Simulation summary

Crystal, Symmetry, Case, Method, Result, measured
AsGeMo, No. 8, -, hybrid DFT (HSE06), computed band gap 0.16 eV, -
CdHgInNaTe₄, No. 82, "temperature: 600, bands: hse06, carriers: holes, doping: 19", "strained cells' levels (r2SCAN, without spin-orbit coupling)", holes' deformation potential 1.0 eV, -
GaSbTeZn, No. 160, -, G₀W₀@r2SCAN, "complexity factor of the holes by G0W0 1.1; hole mass by G0W0, in the lightest direction 0.21 mₑ; hole mass by G0W0, in the heaviest direction 0.72 mₑ; assured complexity factor of the holes by G0W0 1.1; assured density-of-states mass of the holes by G0W0 0.30 mₑ", -
Ga₃Pt₂, No. 164, -, DFT (r2SCAN), resistivity at 300 K 22.3 μΩ cm, -
Mg2Cd2Te3Se, C2, -, "AMSET without the carriers' screening of phonons (r2SCAN's bands fitted to HSE06's, with spin-orbit coupling)", mobility of electrons at 900 K by AMSET 59 cm²/(V s); peak power factor with electrons at 900 K by AMSET 4.4 μW/(cm K²); Seebeck coefficient with 10¹⁹ electrons per cm³ at 900 K by AMSET -220 μV/K; peak figure of merit with electrons at 900 K for an assumed lattice 0.31; mobility of electrons at 900 K by AMSET along the second-best axis 58 cm²/(V s); rate at which polar phonons scatter electrons in the pure crystal at 900 K 147.8 per ps, -
Ba2ZnP2, Ibam, -, DFT (r2SCAN), net magnetic moment 0.00 μB per atom, -
Fe2O3, C2/m, -, r2SCAN+U, computed least direct gap 2.54 eV, "Fe2O3 (corundum, R-3c): smallest direct gap 2.58 eV (photoelectrochemical spectral response)"
Rb3KBa4Ti4Nb4O24, R3m, -, DFT (r2SCAN), bulk modulus 107 GPa, -
NaCl-type LaP, -, -, hybrid DFT (HSE06), computed least direct gap 0.53 eV, -
HgCd2Pt3Te6Cl6, P-31m, -, r2SCAN+rVV10, shear modulus 15 GPa; Young's modulus 38 GPa, -
NbS₄W, No. 187, -, "r2SCAN, for the best-conducting or the mean polarisation", photon energy at which transitions between bands give an ε2 of 1 for the best-conducting or the mean polarisation 0.82 eV; energy of the lowest plasmon for the best-conducting or the mean polarisation 0.70 eV, -
NOF3, R3m, (10-11) surface, r2SCAN+rVV10, surface energy 0.07 J/m², -